According to B3LYP-D4/C-PCM, the third transition state in the aqueous cleavage of the Ge-N bond of GeF3-NH2 (a cluster model of the oxidised surface of a nitride of Ge) by HF2⁻ (3 further explicit waters, etchant at 1 mol/L, associative path; at this point: 3 H transfers) has a Ge–N_LG distance (LG: leaving group) of 1.875 Å and a magnitude of the imaginary vibrational frequency of 667 cm⁻¹.